Task: estimate the r2SCAN result for BaCrMnAs2 in Cccm.
Answer: E_form -0.9 eV per atom